Simulation summary

compound, space group, system, functional, remark, surface energy γ [J/m²], measured
Sr₂H₃I(112̄0) slab, #164, film 6.4 angstroms in thickness, DFT (PBE), -, 0.4, -
CaF2-type nickel disilicide(111) slab, -, film 15.6 angstroms in thickness, DFT-LDA, doubtful: it includes the strain energy of another functional's geometry, 1.3, -
Ni2GeSi, Pmc21, "(010) surface, 16.8 Å film", MACE-MPA-0 (machine-learned potential), -, 1.9, -
wurtzite gallium phosphide(112̄0) slab, #186, film 5.8 angstroms in thickness, PBEsol+D3(BJ), doubtful: it includes the strain energy of another functional's geometry, 1.1, "GaP (F-43m): surface energy 2.6 J/m² (single crystal, (100) face, indentation bend fracture)"
W₂Mo(101̄0) slab, #164, film 15.4 angstroms in thickness, EAM (force field), -, 3.0, -
MgZnS2, R3m, "(11-20) surface, 7.8 Å film", PET-OMAD-S (machine-learned potential), -, 0.5, -
ilmenite-type ZnSnO3, R-3, "(0001) surface, 14.3 Å film", SevenNet-0 (machine-learned potential), -, 0.3, -
Pb₇S₆Se(100) slab, #12, film 8.6 angstroms in thickness, PET-OMAD-S (machine-learned potential), -, 0.5, -
MgS (magnesium sulfide), #186, "(101̄0) face, film 10.5 angstroms in thickness", r2SCAN+rVV10, doubtful: it includes the strain energy of another functional's geometry, 1.1, -
TiNbC₂(112̄0) slab, #166, film 7.7 angstroms in thickness, DFT (r2SCAN), -, 3.5, -
pyrite-type nickel disulfide(001) slab, #205, film 5.5 angstroms in thickness, DFT (r2SCAN), doubtful: it includes the strain energy of another functional's geometry, 0.2, -
Pb4SnSe5, R-3m, "(11-20) surface, 8.7 Å film", DFT (PBE), -, 0.2, -
PtTe2, P-3m1, "(10-10) surface, 10.5 Å film", MACE-MPA-0 (machine-learned potential), -, 0.5, -
Cd₂Sn₃O₈(100) slab, #12, film 10.6 angstroms in thickness, SCAN, doubtful: it includes the strain energy of another functional's geometry, 0.6, -
PdAu(100) slab, #129, film 4.3 angstroms in thickness, PET-OMAD-S (machine-learned potential), -, 1.6, -
CuTiGe(100) slab, #63, film 3.8 angstroms in thickness, DFT (PBE), -, 1.5, -